Calculated properties

- V2AlC (space group P63/mmc), Pd on Al's site: r²SCAN Pd site moment, m(Pd) 0 μB, trace of the relaxation volume tensor 2.4 Å^3, nearest Pd–V separation 2.76 Å, nearest Pd–Al separation 2.79 Å